CrBr3 (space group R-3), sheet, 1 layer / vdW-DF2 / ionization potential 6.65 eV